Computed values

| crystal | space group | method | result |
|---|---|---|---|
| Ta3V3Ir2 | Pmm2 | r2SCAN | smallest vanadium–vanadium separation d_min 2.45 Å; first-neighbor distance r(Ta–V) 2.46 Å; smallest tantalum–tantalum separation d_min 2.52 Å; first-neighbor distance r(Ta–Ir) 2.74 Å; first-neighbor distance r(V–Ir) 2.74 Å |
| ordered ZrRhCuIn₀.₅Al₀.₅ | P4̄m2, #115 | r2SCAN | first-neighbor distance r(Rh–Al) 2.69 Å; first-neighbor distance r(Zr–Rh) 2.69 Å; first-neighbor distance r(Zr–Cu) 2.70 Å; first-neighbor distance r(Cu–In) 2.81 Å |